Simulation summary

| Crystal | Case | Theory | Remark | Isotropic Si-29 hyperfine coupling constant of the atom with the largest spin density, charge state 0 [MHz] |
|---|---|---|---|---|
| SiO2 on Si(111) | Si dangling bond (backed by three Si, a centre of the Pb family) near the interface, at a depth of 0.9 Å in the Si from interface 2 | HSE06 hybrid DFT | one site in one model; this method missed its lab check | -270.5 |